Simulation summary

DFT (LDA) predicts that a 5-layer stack of BN in Ab Bc Ca Ac Ca stacking (sites lettered from the bottom, anions in capitals) (remark: not checked against measurements) has an a (constrained to the monolayer lattice constant aML) of 2.489 angstrom, an out-of-plane potential difference (top minus bottom, in vacuum) of 297.7 mV and a vertical 2D polarization (up is positive) of 2.636 pC/m.
optB86b-vdW gives 3L MoSe₂ (AbA BaB AbA) (sites lettered from the bottom, anions in capitals) (remark: not checked against measurements) an a (constrained to the monolayer lattice constant aML) of 3.291 angstrom, an interlayer binding energy per unit area per interface of 25.32 meV/Å^2, an out-of-plane potential difference (top minus bottom, in vacuum) of 0.0 mV and a vertical 2D polarization (up is positive) of 0.000 pC/m.
DFT (LDA) predicts that a stack of α-In2Se3 (fourfold side down), α-In2Se3 (fourfold side up) and α-In2Se3 (fourfold side down) (bottom to top) in AbBcA CbAaC BcCaB stacking (sites lettered from the bottom, anions in capitals) (remark: not checked against measurements) has an a (constrained to the monolayer lattice constant aML) of 3.982 angstrom, an out-of-plane potential difference (top minus bottom, in vacuum) of -1295.1 mV and a vertical 2D polarization (up is positive) of -11.467 pC/m.
r2SCAN+rVV10 gives a 4-layer stack of WS2 in AbA BcB AbA BaB stacking (sites lettered from the bottom, anions in capitals) an a (constrained to the monolayer lattice constant aML) of 3.173 angstrom.
r2SCAN+rVV10 gives a 5-layer stack of WSe2 in AbA CaC AcA CaC AcA stacking (sites lettered from the bottom, anions in capitals) an a (constrained to the monolayer lattice constant aML) of 3.303 angstrom.
rev-vdW-DF2 predicts that a 5-layer stack of MoS2 in AbA BcB AbA BcB CbC stacking (sites lettered from the bottom, anions in capitals) (remark: not checked against measurements) has an a (constrained to the monolayer lattice constant aML) of 3.163 angstrom, an interlayer binding energy per unit area per interface of 22.69 meV/Å^2, an out-of-plane potential difference (top minus bottom, in vacuum) of -63.1 mV and a vertical 2D polarization (up is positive) of -0.559 pC/m.
optB86b-vdW gives a parallel bilayer of MoSe2 on WSe2 sliding from AbA BcB to AbA CaC stacking (sites lettered from the bottom, anions in capitals, strained to a common lattice) (remark: not checked against measurements) a lattice parameter a of 3.294 angstrom, a change in the electrostatic potential step (top vacuum minus bottom vacuum) of 102.2 mV and a 2D switchable OOP polarization (half the absolute change in dipole moment per area) of 0.452 pC/m.
optB86b-vdW predicts that a 3-layer stack of WSi2N4 in AbBcBbA CaAbAaC AcCbCcA stacking (sites lettered from the bottom, anions in capitals) (remark: not checked against measurements) has an a (constrained to the monolayer lattice constant aML) of 2.908 angstrom, an interlayer binding energy per unit area per interface of 28.77 meV/Å^2, an out-of-plane potential difference (top minus bottom, in vacuum) of -141.0 mV and a vertical 2D polarization (up is positive) of -1.248 pC/m.